DFT results

Calculations on Sr2TiGeO6 (space group P4/mmm) with DFT-r2SCAN yield a bulk modulus B of 190 GPa.
Calculations on Ba8Ru7O24 (space group P-3m1) with DFT-r2SCAN yield a bulk modulus B of 111 GPa.
With r2SCAN+rVV10, we obtain for K4SnSe4 (space group P-43n) a bulk modulus B of 21 GPa.
Calculations on Li2ZrO3 (lithium zirconium oxide) (space group Cmmm) with DFT-r2SCAN yield a bulk modulus B of 130 GPa.